gaseous MgF, name: magnesium monofluoride | binary-encounter-Bethe (BEB) theory on Hartree-Fock orbitals with an ωB97M-V threshold (remark: not checked against measurements) | k_iz (Maxwellian, T_e = 2 eV): 5.1e-16 m³/s | k_iz (Maxwellian, T_e = 3 eV): 2.5e-15 m³/s | k_iz (Maxwellian, T_e = 5 eV): 1e-14 m³/s | k_iz (Maxwellian, T_e = 10 eV): 3.7e-14 m³/s
gaseous Mo(CF3)Cl5, name: pentachloro(trifluoromethyl)molybdenum | binary-encounter-Bethe (BEB) theory on Hartree-Fock orbitals with an ωB97M-V threshold (remark: not checked against measurements; Hartree-Fock's electronic state may differ from DFT's) | k_iz (Maxwellian, T_e = 2 eV): 2.5e-16 m³/s | k_iz (Maxwellian, T_e = 3 eV): 2.6e-15 m³/s | k_iz (Maxwellian, T_e = 5 eV): 2.1e-14 m³/s | k_iz (Maxwellian, T_e = 10 eV): 1.3e-13 m³/s
gaseous GeCpMe3, name: (cyclopentadienyl)trimethylgermane | binary-encounter-Bethe (BEB) theory on Hartree-Fock orbitals with an ωB97M-V threshold (remark: not checked against measurements) | k_iz (Maxwellian, T_e = 2 eV): 8.1e-16 m³/s | k_iz (Maxwellian, T_e = 3 eV): 5.5e-15 m³/s | k_iz (Maxwellian, T_e = 5 eV): 3.3e-14 m³/s | k_iz (Maxwellian, T_e = 10 eV): 1.6e-13 m³/s
gaseous IrO, name: iridium monoxide | binary-encounter-Bethe (BEB) theory on Hartree-Fock orbitals with an ωB97M-V threshold (remark: not checked against measurements; Hartree-Fock's electronic state may differ from DFT's; a ground state's spin is unsure) | k_iz (Maxwellian, T_e = 2 eV): 2.4e-16 m³/s | k_iz (Maxwellian, T_e = 3 eV): 1.8e-15 m³/s | k_iz (Maxwellian, T_e = 5 eV): 1.1e-14 m³/s | k_iz (Maxwellian, T_e = 10 eV): 5.4e-14 m³/s
gaseous Ir(SiH3), name: (silyl)iridium | binary-encounter-Bethe (BEB) theory on Hartree-Fock orbitals with an ωB97M-V threshold (remark: not checked against measurements; Hartree-Fock's electronic state may differ from DFT's) | k_iz (Maxwellian, T_e = 2 eV): 5.4e-16 m³/s | k_iz (Maxwellian, T_e = 3 eV): 3.8e-15 m³/s | k_iz (Maxwellian, T_e = 5 eV): 2.1e-14 m³/s | k_iz (Maxwellian, T_e = 10 eV): 9.6e-14 m³/s
gaseous Te(iPr)F, name: fluoro(isopropyl)tellurium | binary-encounter-Bethe (BEB) theory on Hartree-Fock orbitals with an ωB97M-V threshold (remark: not checked against measurements) | k_iz (Maxwellian, T_e = 2 eV): 6.3e-16 m³/s | k_iz (Maxwellian, T_e = 3 eV): 3.8e-15 m³/s | k_iz (Maxwellian, T_e = 5 eV): 2.1e-14 m³/s | k_iz (Maxwellian, T_e = 10 eV): 9.6e-14 m³/s
gaseous BCl2(OEt), name: dichloro(ethoxy)borane | binary-encounter-Bethe (BEB) theory on Hartree-Fock orbitals with an ωB97M-V threshold (remark: not checked against measurements) | k_iz (Maxwellian, T_e = 2 eV): 1.4e-16 m³/s | k_iz (Maxwellian, T_e = 3 eV): 1.6e-15 m³/s | k_iz (Maxwellian, T_e = 5 eV): 1.4e-14 m³/s | k_iz (Maxwellian, T_e = 10 eV): 8.3e-14 m³/s
gaseous ZnF(acac), name: (acetylacetonato)fluorozinc | binary-encounter-Bethe (BEB) theory on Hartree-Fock orbitals with an ωB97M-V threshold (remark: not checked against measurements) | k_iz (Maxwellian, T_e = 2 eV): 2.3e-16 m³/s | k_iz (Maxwellian, T_e = 3 eV): 1.9e-15 m³/s | k_iz (Maxwellian, T_e = 5 eV): 1.4e-14 m³/s | k_iz (Maxwellian, T_e = 10 eV): 8.6e-14 m³/s
gaseous WCp2H2, name: bis(cyclopentadienyl)dihydridotungsten | binary-encounter-Bethe (BEB) theory on Hartree-Fock orbitals with an ωB97M-V threshold (remark: not checked against measurements; Hartree-Fock's electronic state may differ from DFT's) | k_iz (Maxwellian, T_e = 2 eV): 2.2e-15 m³/s | k_iz (Maxwellian, T_e = 3 eV): 1.1e-14 m³/s | k_iz (Maxwellian, T_e = 5 eV): 5.3e-14 m³/s | k_iz (Maxwellian, T_e = 10 eV): 2.3e-13 m³/s
gaseous RuF(CO)4, name: tetracarbonylfluororuthenium | binary-encounter-Bethe (BEB) theory on Hartree-Fock orbitals with an ωB97M-V threshold (remark: not checked against measurements; Hartree-Fock's electronic state may differ from DFT's) | k_iz (Maxwellian, T_e = 2 eV): 2.5e-16 m³/s | k_iz (Maxwellian, T_e = 3 eV): 1.8e-15 m³/s | k_iz (Maxwellian, T_e = 5 eV): 1.2e-14 m³/s | k_iz (Maxwellian, T_e = 10 eV): 7.6e-14 m³/s
gaseous Ir(NH2), name: amidoiridium | binary-encounter-Bethe (BEB) theory on Hartree-Fock orbitals with an ωB97M-V threshold (remark: not checked against measurements; its ionization threshold is unsure; Hartree-Fock's electronic state may differ from DFT's) | k_iz (Maxwellian, T_e = 2 eV): 5.4e-16 m³/s | k_iz (Maxwellian, T_e = 3 eV): 3.4e-15 m³/s | k_iz (Maxwellian, T_e = 5 eV): 1.8e-14 m³/s | k_iz (Maxwellian, T_e = 10 eV): 7.6e-14 m³/s
gaseous As(NMe2)3, name: tris(dimethylamino)arsine | binary-encounter-Bethe (BEB) theory on Hartree-Fock orbitals with an ωB97M-V threshold (remark: not checked against measurements) | k_iz (Maxwellian, T_e = 2 eV): 9.7e-16 m³/s | k_iz (Maxwellian, T_e = 3 eV): 6.2e-15 m³/s | k_iz (Maxwellian, T_e = 5 eV): 3.6e-14 m³/s | k_iz (Maxwellian, T_e = 10 eV): 1.8e-13 m³/s